Simulation summary

- TiNb2Ni2Ru [I4/mmm, no. 139]: DFT-PBEsol calculated band gap 0.00 eV